With r2SCAN, we obtain for tetragonal MgIr2O6 (P42/mnm) a mean density of states in a window of roughly ±0.4 eV centred on E_F of 0.487 states/eV per atom.
Calculations on monoclinic Sc4SnTe4 (C2/m) with r2SCAN yield a mean density of states in a window of roughly ±0.2 eV centred on E_F of 0.125 states/eV per atom.